Formula; Symmetry; experiment; Functional; Bulk modulus B [GPa]
Cs2KMg3P3; P4/nmm; -; r2SCAN+rVV10; 30
Mn6Fe; C2/m; -; DFT (r2SCAN); 82
La4As3; I-43d; -; DFT (r2SCAN); 65
zinc blende palladium monohydride; -; PdH (Fm-3m): bulk modulus 130 GPa (298 K, DAC XRD compression); r2SCAN+rVV10; 168
Mn3Co8Si5; Pm-3m; -; DFT (r2SCAN); 238
Na3LiFe4O12; R3; -; DFT (r2SCAN); 89
Mg11Mn8Fe2Ge8VO40; R-3m; -; r2SCAN+U; 174
α-NiS; P63/mmc; bulk modulus 156 GPa (NiAs type, isothermal, powder XRD); r2SCAN+rVV10; 117